Calculated properties

crystal; symmetry; theory; result; experiment
palladium (Pd); -; optB88-vdW; "N(E) within ~0.2 eV of E_F 2.203 states/eV per atom; ⟨v_F⟩ 2.794 10⁵ m/s; arithmetic mean of the Voigt and Reuss shear moduli 42.30 GPa; modulus of elasticity (Hill average) 117.4 GPa; second-order elastic constant C11 205.8 GPa; second-order elastic constant C12 159.1 GPa"; shear modulus = 43 GPa (polycrystal, 298 K, coarse-grained, ultrasonic), Young's modulus = 123 GPa (fcc), C11 = 234.1 GPa (0 K, adiabatic), C12 = 176.1 GPa (0 K, adiabatic)
NbWO4; I-4m2; PBEsol; N(E) within ~0.2 eV of E_F 0.245 states/eV per atom; -